## HCl* → Cl* + H* on CO-precovered Rh(111) (7.9 CO/nm²), cell cross-section 1.01 nm^2
optB88-vdW//rev-vdW-DF2 results
remark: the same calculation in rev-vdW-DF2 missed its lab check on clean surfaces' barriers
activation barrier from the adsorbed reactant: 0.18 eV
reverse activation barrier from the separately adsorbed products: 0.96 eV

## amorphous InGaZnO4 of low density (5.24 g/cm³), Ga atom (bonded to 4 O; 2.96 Å from the defect) at an O vacancy holding one H (charge +1; as H on metal; the missing O was bonded to 2 In and 1 Ga; nearest metals In at 2.0 Å, Ga at 2.0 Å, In at 2.1 Å, Ga at 3.0 Å and In at 3.5 Å)
DFT (r2SCAN) results
remark: not checked against measurements; a learned potential made the glass; without the cell's charged background, about 0.2 eV higher per unit of positive charge; with the core hole its sign may differ
initial-state Ga 1s binding-energy shift (relative to its element's mean in the defect-free film): 0.58 eV
initial-state Ga 1s binding-energy shift (relative to the same atom without the defect): 0.04 eV

## gas-phase reaction Ru(iPr-amd)2(CO)2 + H2 → RuH(iPr-amd)(CO)2 + HiPr-amd, iPr-amd: N,N'-diisopropylacetamidinato
transition-state theory on PBE0-D3(BJ) results
remark: not checked against measurements; oxidative addition wasn't searched
log10 of the rate per molecule in s⁻¹ under 100 Pa of the co-reactant (200 °C): -9.2
log10 of the rate per molecule in s⁻¹ under 100 Pa of the co-reactant (300 °C): -6.8
log10 of the rate per molecule in s⁻¹ under 100 Pa of the co-reactant (400 °C): -5.1

## the aqueous cleavage of the Al-O bond of Al(OH)2(H2O)-OAl(OH)2(H2O) (a cluster model of Al2O3) by H2SO4, 3 further explicit waters, etchant at 1 mol/L, its parts already together, a path on which the metal first binds the new group
r2SCAN-D4/SMD//B3LYP-D4 results
remark: this method missed its lab check; the change with temperature is unreliable; the metal has fewer neighbors than in many solids, so may react far more easily than its film; the metal may hold too few waters; ωB97M-V's barriers on metals are below measured ones; forms with a further bridge, which can be much lower, were left out
log10 of the Eyring rate per bond in s⁻¹ (80 °C, 1 mol/L of preassociated etchant): 3.9
log10 of the Eyring rate per bond in s⁻¹ (160 °C, 1 mol/L of preassociated etchant): 5.2

## pristine Cu(111), reaction HfCp(NMe2)3 → Hf(C5H5)(NMe2)2* + NMe2* (HfCp(NMe2)3 = (cyclopentadienyl)tris(dimethylamido)hafnium) at a full inhibitor layer of pyridine (bound by pyridine → C5H4N* + ½ H2; 4.7 per nm²), less one molecule per cell,, 10 Pa gas pressure, 1.48 nm² cell
transition-state theory on r2SCAN+rVV10 results
remark: not checked against measurements; from a constrained structure, not a true saddle; the final products' energy is unknown; with estimated vibrations
log10 of the net rate per site in s⁻¹, ignoring competing reactions (150 °C): -32.5
log10 of the net rate per site in s⁻¹, ignoring competing reactions (250 °C): -27.3
log10 of the net rate per site in s⁻¹, ignoring competing reactions (350 °C): -23.8

## monoclinic zirconium oxide, Rh<sub>Zr</sub>, total magnetic moment 1 μB for q = 0 and 0 μB for q = -1
DD-r2SCAN results
remark: such values missed their lab check
relaxation energy (charge 0, from the geometry of charge -1): 0.79 eV
Huang Rhys factor (charge 0, from the geometry of charge -1): 13
effective phonon energy (charge 0, along the 0/-1 configuration coordinate): 52 meV
relaxation energy (charge -1, from the geometry of charge 0): 0.87 eV
Huang Rhys factor (charge -1, from the geometry of charge 0): 14
effective phonon energy (charge -1, along the 0/-1 configuration coordinate): 53 meV

## perovskite phase of CdTiO<sub>3</sub>, stress-free, space group Pna21, pseudocubic axes a ≤ b ≤ c, single domain at 0 K and fixed strain
DFT (LDA) results
remark: the same calculation in r2SCAN+rVV10 missed its lab check; seems to include a switch that may be irreversible; the cell is polar, so this may be a frozen ferroelectric's response
permittivity between fields of ±1 MV/cm (along b): 222
polarization induced by 1 MV/cm (along b): 19.54 μC/cm²
energy density stored at 1 MV/cm (along b): 7.70 J/cm³

## diamond cubic elemental silicon, Ag<sub>Si</sub>-H<sub>i</sub> complex, charge -1, Cs symmetry, atom: the defect's H, with 1 Si and 1 Ag as neighbours
DFT (r2SCAN) results
single-atom (Einstein) wavenumber (stiffest axis, with all other atoms held): 1742 cm-1
single-atom (Einstein) wavenumber (middle axis, with all other atoms held): 1191 cm-1
single-atom (Einstein) wavenumber (softest axis, with all other atoms held): 315 cm-1

## Mo(Ru) Σ3 (111)/[1-10] symmetric tilt grain boundary, bcc Mo host with Ru at the boundary, one segregated atom for every 0.69 nm² of boundary
DFT (PBEsol) results
remark: only its sign in r2SCAN was checked against measurements
Rice-Wang change in the work of separation per solute atom (negative if embrittling) (solute at its most stable site on either fracture surface): 0.36 eV

## gas-phase dissociative ionization e⁻ + Al(CH2tBu)Cl2 → AlCl2 + CH2tBu⁺ (rearranged) + 2 e⁻
r2SCAN-D4//ωB97X-D3(BJ) results
remark: not checked against measurements
thermochemical threshold energy at 0 K: 9.61 eV

## Li<sub>2</sub>IrIn in F-43m, no. 216
DFT (PBEsol) results
remark: not checked against measurements
product ρλ of resistivity and mean free path (constant mean free path): 11.3 ×10⁻¹⁶ Ω m²

## breaking of the Al-O bond in [Al(OH)<sub>3</sub>-OSi(OH)<sub>3</sub>]⁻ (a model cluster for aluminum silicate) by H<sub>3</sub>PO<sub>4</sub> in aqueous solution, 3 additional explicit water molecules, 1 M etchant, pathway in which the metal first binds the incoming group
ωB97M-V/C-PCM//B3LYP-D4 results
remark: this method missed its lab check; includes the metal's uptake of water; the metal may hold too few waters; forms with a further bridge, which can be much lower, were left out
Gibbs energy of the product complex relative to the separated reactants (25 °C): -23.2 kJ/mol

## TlCu<sub>6</sub>S<sub>4</sub> in I4/mmm, no. 139, r2SCAN-optimized geometry
r2SCAN + SOC results
product ρλ of resistivity and mean free path (constant mean free path, along a): 26.3 ×10⁻¹⁶ Ω m²
product ρλ of resistivity and mean free path (constant mean free path, along c): 144 ×10⁻¹⁶ Ω m²
product ρλ of resistivity and mean free path (constant mean free path, from the conductivity's mean over directions): 36.2 ×10⁻¹⁶ Ω m²

## perovskite SrTiO3, (110) film at 0% biaxial strain, space group R3c
r2SCAN+rVV10 results
remark: not checked against measurements; its symmetry isn't settled
effective coordination number of Ti: 5.9
largest displacement of Ti from its ideal site: 0.06 Å
largest displacement of O from its ideal site: 0.11 Å

## gaseous SnH2I2, name: dihydridodiiodotin
PBE0-D3(BJ)//ωB97X-D3(BJ) results
remark: not checked against measurements; probably a little low, as the bonds to iodine come out too short
vertical electron affinity: 0.49 eV
anion vertical detachment energy: 2.80 eV

## Sb_5/ML-MoS<sub>2</sub> (ML = monolayer), non-reacted adsorption configuration
r2SCAN+rVV10 results
remark: this method missed its lab check
energy of the heaped or upright form less the flat-lying form: -0.91 eV